First-principles data

1. Al1 Au1 [P2_1/m, #11], vacancy-C pair (Vac_Al–C_i), vacancy on the 2e Al site whose nearest neighbor is Au at 2.59 Å, cell with β = 92°: GGA-PBEsol (remark: not checked against measurements; a lower pair with a displaced host atom isn't counted; may depend on the cell's size; only metastable, as the same atoms are lower as a pair) defect formation energy relative to the lowest-energy C site at the Au-rich limit where a native defect becomes spontaneous 0.96 eV, defect formation energy relative to the lowest-energy C site at the Al-rich limit where a native defect becomes spontaneous 2.77 eV, E_f − E_f,min for C sites at mid-range chemical potentials 1.82 eV
2. Al8 Mo3 [C2/m, #12], vacancy-C pair (Vac_Al–C_i), vacancy on the 4i Al site whose nearest neighbor is Al at 2.65 Å, cell with β = 101°: GGA-PBEsol (remark: not checked against measurements) defect formation energy relative to the lowest-energy C site at the Al-rich limit where a native defect becomes spontaneous 2.21 eV, defect formation energy relative to the lowest-energy C site at the Mo-rich limit where a native defect becomes spontaneous 1.30 eV, E_f − E_f,min for C sites at mid-range chemical potentials 1.75 eV
3. Cu2Al3 [P-3m1], interstitial C next to a vacancy of Al, vacancy on the 1a Al site: RPBE (remark: not checked against measurements; a lower pair with a displaced host atom isn't counted; only metastable, as the same atoms are lower as a pair) defect formation energy relative to the lowest-energy C site at the Cu-rich limit where a native defect becomes spontaneous 1.60 eV, defect formation energy relative to the lowest-energy C site at the Al-rich limit where a native defect becomes spontaneous 2.10 eV, E_f − E_f,min for C sites at mid-range chemical potentials 1.84 eV
4. niobium disilicide [P6_222, #180], vacancy-C pair (Vac_Nb–C_i), in a hole beside the vacant site: r²SCAN (remark: not checked against measurements) defect formation energy relative to the lowest-energy C site at the Nb-rich limit where a native defect becomes spontaneous 4.30 eV, defect formation energy relative to the lowest-energy C site at the Si-rich limit where a native defect becomes spontaneous 0.00 eV, E_f − E_f,min for C sites at mid-range chemical potentials 1.41 eV